DFT results

BEEF-vdW gives RuCo4NiAl2 [R-3m] a net spin moment of 0.9 μB/atom.
DFT-PBEsol gives Mn4NbO9Ta [P3c1] (remark: doubtful) a hole effective mass mh* harmonically averaged over directions of 2.244 m_0.
DFT-r2SCAN predicts that HgPb2Se4Zn [Pm] has a density of 6.502 g/cm3, an avg. NN distance rNN of 2.610 angstrom, a unit-cell edge length a of 6.632 angstrom, a cell parameter along the b axis of 4.181 angstrom, a lattice parameter c of 9.177 angstrom and a conventional-cell β of 91.14 degrees.
DFT (LDA) predicts that Mo2S4V [C2/m] has a mean density of states in a window of roughly ±0.2 eV centred on EF of 0.604 states/eV per atom, a spin polarisation in the vicinity of the Fermi level of -6.99 % and a max. atomic spin moment ms of 1.498 Bohr magnetons.
DFT-HSE06 predicts that PtCu4Ni2 [P-1] has a formation energy per atom of 0.0 eV atom⁻¹.
rVV10 predicts that NbWMoSe6 [P3m1] (on the lattice of NbWMoS6) has a C33 of 150.3 GPa, a C44 of 42.00 GPa and a ν_VRH of 0.278.
DFT-HSE06 predicts that Al2Fe9Ga [P-3m1] has a mean density of states in a window of roughly ±0.4 eV centred on EF of 0.456 states/eV per atom, a spin polarisation in the vicinity of the Fermi level of -42.86 % and a max. atomic spin moment ms of 3.034 Bohr magnetons.
DFT-HSE06 gives BaCu2O2 [I41/amd] a theoretical bandgap of 2.7 eV.
rVV10 gives C3H3N7S3 [P-1] (at 1.5 GPa) (remark: doubtful) a hole effective mass mh* harmonically averaged over directions of 3.222 m_0.
DFT (LDA) gives Fe2CoPt [P-6m2] a mean density of states in a window of roughly ±0.2 eV centred on EF of 1.203 states/eV per atom, an average Fermi velocity of 2.402 10⁵ m/s, a spin polarisation in the vicinity of the Fermi level of -47.36 % and a max. atomic spin moment ms of 2.551 Bohr magnetons.
MACE-MPA-0 (machine-learned potential) predicts that RhZr8 [I4/mmm] has a lowest zone-center optical phonon frequency (negative if imaginary) of -40.66 1/cm.
WC gives Au2Se3Si [Cmc21] an electron effective mass m* of 0.45 m_0.
DFT-r2SCAN gives Ag12Al5Ga [P-62m] a mean density of states in a window of roughly ±0.4 eV centred on EF of 0.262 states/eV per atom.
HSE12s predicts that RuPt3Al4 [P4/mmm] (remark: without LO-TO splitting) has a maximum zone-center phonon frequency (no LO-TO splitting) of 394 1/cm.
LAK gives AsBi2S2 [C2/m] a theoretical min. direct gap of 0.744 eV.
DFT-r2SCAN gives Al2BaO6Sn [P4/mmm] a density of 6.322 g/cm3, an avg. NN distance rNN of 2.005 angstrom, a unit-cell edge length a of 3.801 angstrom, a lattice parameter c of 7.379 angstrom and a mean bond length between the Al site and its 6 nearest neighbours of 1.888 angstrom.
DFT-r2SCAN gives Pt3AuCd4 [P4/mmm] (remark: doubtful) a density of 14.56 g/cm3 and a lattice parameter c of 15.64 angstrom.
rVV10 gives C5H4N2O3S2 [P-1] (at 4 GPa) (remark: doubtful: the cell isn't fully relaxed) a hole effective mass mh* harmonically averaged over directions of 1.510 m_0.
DFT (LDA) gives AsHInNa [P63mc] a bulk modulus B of 32 GPa.
PBEsol+D3 predicts that CSe2 [P42/mnm] (+1.5% shear strain between [110] and [001]) has a strain energy Es of 0.138 meV atom⁻¹ and a shear stress of 0.083 GPa.
DFT-PBEsol predicts that Ag2In2STe3 [C2] (remark: without LO-TO splitting) has a maximum zone-center phonon frequency (no LO-TO splitting) of 277 1/cm.
r2SCAN+D3(BJ) predicts that Li3PSe4 [Pmn21] ((010) in-plane biaxial strain of -2.4%) (remark: doubtful) has a hole effective mass mh* harmonically averaged over directions of 1.378 m_0.
DFT-r2SCAN predicts that Ag2Br6CsRb [P4/mmm] (P4/mmm-type order, 67% pairs of dissimilar atoms) (remark: doubtful: the cells may differ in a second way, such as a distortion that only some of them made, so their differences needn't come from the stated change) has a mean density of states in a window of roughly ±0.4 eV centred on EF of 0.273 states/eV per atom and a ΔE relative to the I-4m2 configuration of 0.834 meV atom⁻¹.
rVV10 predicts that ZrTi4Se10 [P-3m1] (at 4 GPa) has a theoretical bandgap of 0.0 eV.